{"compound": "an SnS-type monolayer of SnTe", "system": "at -2% strain along the zigzag axis with the other axis held, relaxed from a polar start", "method": "r²SCAN", "remark": "not checked against measurements", "unit-cell length along the armchair direction [Å]": 4.689, "lattice period along the zigzag axis [Å]": 4.415, "thickness d (outermost atomic plane to outermost atomic plane) [Å]": 3.03, "metal off-centring along the armchair axis [Å]": 0.264, "in-plane P_2D [pC/m]": 270, "effective charge per metal atom averaged over the polar displacement [e]": 6.6}
{"compound": "SnS-structured SnS in the monolayer limit", "system": "+2% uniaxial armchair strain, no in-plane Poisson relaxation, optimization started from the polar phase", "method": "PBEsol", "remark": "not checked against measurements", "unit-cell length along the armchair direction [Å]": 4.170, "lattice period along the zigzag axis [Å]": 4.045, "thickness d (outermost atomic plane to outermost atomic plane) [Å]": 2.81, "metal off-centring along the armchair axis [Å]": 0.229, "in-plane P_2D [pC/m]": 206, "effective charge per metal atom averaged over the polar displacement [e]": 4.8}
{"compound": "an SnS-type monolayer of SnSe", "system": "at +1% biaxial strain, relaxed from a polar start", "method": "PBEsol", "remark": "not checked against measurements", "unit-cell length along the armchair direction [Å]": 4.279, "lattice period along the zigzag axis [Å]": 4.280, "thickness d (outermost atomic plane to outermost atomic plane) [Å]": 2.69, "metal off-centring along the armchair axis [Å]": 0.125, "in-plane P_2D [pC/m]": 118, "effective charge per metal atom averaged over the polar displacement [e]": 5.4}
{"compound": "monolayer GeSe in the SnS structure", "system": "+4% uniaxial armchair strain, no in-plane Poisson relaxation, optimization started from the polar phase", "method": "LDA", "remark": "not checked against measurements", "unit-cell length along the armchair direction [Å]": 4.187, "lattice period along the zigzag axis [Å]": 3.913, "thickness d (outermost atomic plane to outermost atomic plane) [Å]": 2.56, "metal off-centring along the armchair axis [Å]": 0.333, "in-plane P_2D [pC/m]": 352, "effective charge per metal atom averaged over the polar displacement [e]": 5.4}